DFT results

- ordered Hf0.5Ti0.5Mo in P2/m, at 4.5 GPa: BLYP average volume per atom 17.3 Å³/atom